Calculated properties

| Crystal | Symmetry | System | Method | Remark | Result |
|---|---|---|---|---|---|
| PdNi2Sn4 | R-3m | (10-11) surface, 10.6 Å film | DFT-r2SCAN | - | D(E) averaged from about 0.2 eV below to about 0.2 eV above E<sub>F</sub> 0.449 states/eV per atom |
| orthorhombic TiCoNi<sub>2</sub>Al<sub>2</sub> | Cmmm | (010) surface, film thickness 18.6 Å | optPBE-vdW | - | E<sub>vac</sub> − E<sub>F</sub> 4.93 eV |
| hexagonal Zn<sub>3</sub>S<sub>2</sub>Se | P6<sub>3</sub>mc | - | DFT-HSE06 | - | theoretical maximum bandgap in the neighbourhood of the Fermi energy 2.695 eV; theoretical energy gap between occupied and unoccupied states 2.695 eV |
| GeBi2S4 | R-3m | sheet, 1 layer | rVV10 | - | m<sub>e</sub>* 0.16 mₑ |
| tetragonal hafnium diantimonide | P4/nmm | neutral Sb on the Hf site (Sb<sub>Hf</sub>), supercell of 24 atoms | r2SCAN+D3(BJ) | - | D(E) averaged from about 0.4 eV below to about 0.4 eV above E<sub>F</sub> 0.351 states/eV per atom |
| orthorhombic iridium(IV) fluoride | Fdd2 | (100) surface, film thickness 14.0 Å | DFT-HSE06 | - | theoretical band gap 0.76 eV |
| orthorhombic Ag<sub>2</sub>SiTe<sub>3</sub> | Cmc2<sub>1</sub> | (010) surface, film thickness 3.8 Å | PET-OMat-S (machine-learned potential) | - | surface energy γ 0.16 J/m² |
| Al2O3 | Pm | neutral Al vacancy (site 5 of 6), 30-atom cell, Al-rich | DFT (LDA) | doubtful: it includes the strain energy of another functional's geometry | energy of formation 12.63 eV |
| trigonal Zr<sub>3</sub>Nb<sub>2</sub>MoN<sub>6</sub> | P3m1 | Ti atom occupying a Nb lattice site (Ti<sub>Nb</sub>) (site 2 of 2), 1 out of 8 | DFT-HSE06 | doubtful: it includes the strain energy of another functional's geometry | substitutional energy -0.86 eV |
| hexagonal Y<sub>3</sub>MnAl<sub>3</sub>Si<sub>2</sub> | P-62m | (10-10) surface, film thickness 17.7 Å | HSE03 | not the ground state | theoretical band gap 0.00 eV |
| Hg3Zn5S4Te4 | Pm | - | SOGGA | - | theoretical energy gap between occupied and unoccupied states 0.000 eV |
| cubic La<sub>6</sub>NiSn<sub>2</sub> | Fm-3m | Zn atom occupying a Ni lattice site (Zn<sub>Ni</sub>), 1 out of 4 | DFT-r2SCAN | - | lattice parameter along the a axis 10.41 Å; average nearest-neighbor distance at the 6-coordinate dopant site 2.786 Å; volumetric strain based on volume per atom 0.899 % |
| trigonal Sr<sub>2</sub>Zn<sub>6</sub>Sn<sub>3</sub> | P31m | neutral Sr on the Sn site (Sr<sub>Sn</sub>), 33-atom cell, chemical potentials of the pure elements | PET-OMat-S (machine-learned potential) | - | energy of formation 1.07 eV |
| NbAu<sub>4</sub> | - | (0001) thin film, t<sub>film</sub> ≈ 12 Å, surface ∥ parent {111}_cubic, outermost Au → Ag | DFT-PBEsol | - | E<sub>vac</sub> − E<sub>F</sub> 4.51 eV |
| orthorhombic Ba<sub>5</sub>SbP<sub>2</sub> | Fmmm | neutral Sb vacancy (V<sub>Sb</sub>), 32-atom cell, chemical potentials of the pure elements | DFT-PBEsol | - | energy of formation 3.54 eV |
| hexagonal RhCo<sub>3</sub> | P6<sub>3</sub>/mmc | neutral Rh on the Co site (Rh<sub>Co</sub>), supercell of 24 atoms | DFT-PBEsol | - | D(E) averaged from about 0.4 eV below to about 0.4 eV above E<sub>F</sub> 1.232 states/eV per atom; spin polarisation of the electronic states near the Fermi level -6.18 %; total spin magnetic moment of the cell 31.38 μB; largest atomic spin magnetic moment 1.694 μB |